First-principles data

CaSn4Te5 in Imm2; HSE; calculated band gap 0.6 eV